Simulation summary

According to r2SCAN, the Mn_Mo-O_i pair in cubic Mo in No. 229 (108-site supercell, 3.24 Å apart, sharing 2 host neighbours, O beside 4 Mo) has a d$_{min}$(O-Mo) of 1.94 angstrom.